DFT results

Q: What does WC give for Pd2P4S5O7 (P1) (remark: doubtful: it includes the strain energy of another functional's geometry)?
A: The energy of mixing from PdP2O6 and PdP2S6 in the Pmna structure is -3.971 meV/atom.